Simulation summary

[r2SCAN] FeNb4Ta5 (P4/mmm, no. 123), (110) face, terminated by FeNb4Ta5 over FeNb4Ta5: E_vac − EF = 4.61 eV
[r2SCAN] ZrRhSi (Pnma), (001) surface, ending in Zr over Si: E_vac − EF = 3.52 eV
[r2SCAN] L21 GaCrCo2, (100) face, terminated by 2 Co over CrGa: E_vac − EF = 4.27 eV
[r2SCAN] Y4Ni3Al (Pmm2), (001) surface, ending in Y over Ni: E_vac − EF = 2.96 eV